wurtzite GaN [P63mc], +3% shear strain between [0001] and [1-100] by GFN1-xTB (tight binding) -> E_strain 1.539 meV per atom, stress in shear 1.265 GPa
Janus SnSSe, +2% [11-20] uniaxial strain by PET-OMAD-S+D3(BJ) (machine-learned potential) (remark: doubtful: it relaxed to a cell whose proportions differ from the given one's by over 8%) -> E_strain 2.456 meV per atom, applied uniaxial stress (σ > 0 for tension) 1.746 GPa
RbKAlF5 [Pmmm], [010]–[100] shear strain: +3% by vdW-DF3-opt2 -> E_strain 0.731 meV per atom, stress in shear 0.462 GPa
orthorhombic LaGaO3, under biaxial strain of +1.5% in the (001) plane, other dimensions fixed by GGA-PBEsol -> E_strain 5.814 meV per atom, half-trace of the in-plane stress tensor (compression negative) 5.102 GPa
L12 TaRh3, -2.4% [001] uniaxial strain by PET-OMAD-S (machine-learned potential) -> E_strain 7.691 meV per atom, applied uniaxial stress (σ > 0 for tension) -7.157 GPa
AlB5P5As [Pm], ε = +2% along [010], all other strain components zero by PET-OMat-S (machine-learned potential) -> E_strain 3.780 meV per atom, applied uniaxial stress (σ > 0 for tension) 4.481 GPa
ordered Ga0.5Al0.5As0.5Sb0.5 [Pmm2], (001) plane strained biaxially by -1.6% by MACE-MPA-0 (machine-learned potential) -> E_strain 3.132 meV per atom, half-trace of the in-plane stress tensor (compression negative) -1.188 GPa
CaSn2 [P-3m1], ε = +4.5% along [11-20], all other strain components zero by PET-OMat-S (machine-learned potential) -> E_strain 12.50 meV per atom, applied uniaxial stress (σ > 0 for tension) 2.536 GPa
Sr2CrNbO6 [C2/m], +3% uniaxial strain along [010], other dimensions held by PET-OMat-S+D3(BJ) (machine-learned potential) (remark: not the ground state) -> E_strain 9.460 meV per atom, applied uniaxial stress (σ > 0 for tension) 7.873 GPa
ordered Mg0.25Zn0.75Te [P-43m], (110) plane strained biaxially by +3% by MACE-MPA-0+D3(BJ) (machine-learned potential) -> E_strain 13.39 meV per atom, half-trace of the in-plane stress tensor (compression negative) 2.367 GPa
K2NaIrH6 [Fm-3m], under biaxial strain of +1.6% in the (110) plane, other dimensions fixed by OFR2 -> E_strain 1.546 meV per atom, half-trace of the in-plane stress tensor (compression negative) 1.375 GPa
LaBiO2Se [P2_1/m], -3% [001] uniaxial strain by r2SCAN meta-GGA -> E_strain 6.826 meV per atom, applied uniaxial stress (σ > 0 for tension) -3.400 GPa
rutile GeO2 [P4_2/mnm], -1% [001] uniaxial strain by rigid-ion Morse (force field) -> E_strain 1.405 meV per atom, applied uniaxial stress (σ > 0 for tension) -4.828 GPa
GaAl2BP4 [P3m1], (0001) plane strained biaxially by +1.5% by optPBE-vdW -> E_strain 4.975 meV per atom, half-trace of the in-plane stress tensor (compression negative) 2.785 GPa
ordered Cd0.75Zn0.25Se0.75Te0.25 [Cm], +0.75% [100] uniaxial strain by MACE-MPA-0 (machine-learned potential) -> E_strain 0.232 meV per atom, applied uniaxial stress (σ > 0 for tension) 0.331 GPa
ordered ZnS0.5Se0.25Te0.25 [Pm], ε = +1.6% along [100], all other strain components zero by DFT-LDA -> E_strain 2.360 meV per atom, applied uniaxial stress (σ > 0 for tension) 2.177 GPa
ordered Ga0.25Al0.75N [R-3m], -0.75% [1-100] uniaxial strain by r2SCAN meta-GGA -> E_strain 0.861 meV per atom, applied uniaxial stress (σ > 0 for tension) -4.149 GPa
W2MoS6 [Cm], +2.4% biaxial strain in the (001) plane, other dimensions held by rVV10 -> E_strain 9.348 meV per atom, half-trace of the in-plane stress tensor (compression negative) 3.135 GPa
brownmillerite Sr2In2O5, -1% [001] uniaxial strain by r2SCAN meta-GGA -> E_strain 0.639 meV per atom, applied uniaxial stress (σ > 0 for tension) -1.302 GPa
Si5C3Ge2 [I-4m2], (001) plane strained biaxially by -0.8% by r2SCAN-L (remark: doubtful) -> E_strain 1.336 meV per atom
AlN [P4_2/mnm], +1.5% [110] uniaxial strain by MEAM (force field) -> E_strain 1.239 meV per atom, applied uniaxial stress (σ > 0 for tension) 2.465 GPa
ordered Mg0.75Zn0.25O [Pmmm], under biaxial strain of +2.4% in the (001) plane, other dimensions fixed by GGA-PBEsol -> E_strain 12.64 meV per atom, half-trace of the in-plane stress tensor (compression negative) 8.877 GPa
RbCdSbBr3Cl3 [P1], +0.8% uniaxial strain along [100] by BLYP -> E_strain 0.179 meV per atom, applied uniaxial stress (σ > 0 for tension) 0.109 GPa
ordered Hg0.75Zn0.25S0.25Te0.75 [R3m], under biaxial strain of +2.4% in the (11-20) plane, other dimensions fixed by SevenNet-0 (machine-learned potential) -> E_strain 7.526 meV per atom, half-trace of the in-plane stress tensor (compression negative) 1.683 GPa